Computed values

heavily arsenic-doped ZnSe (F-43m, 1.4×10²¹ dopant atoms/cm³ on 6.25% of the selenium sites) (periodic dopants in charge state q = 0, undoped lattice parameters from r2SCAN, w/o SOC) was studied in LAK on r2SCAN geometries (remark: the same calculation in HSE06 missed its lab check; the mass is rough, as the band is strongly mixed), where its m*h,opt equals 0.730 m₀ and its unscreened free-carrier plasma energy equals 1.61 eV.